Calculated properties

AM05 gives Nb3Ir (Pm-3n) a formation energy of -0.42 eV atom⁻¹.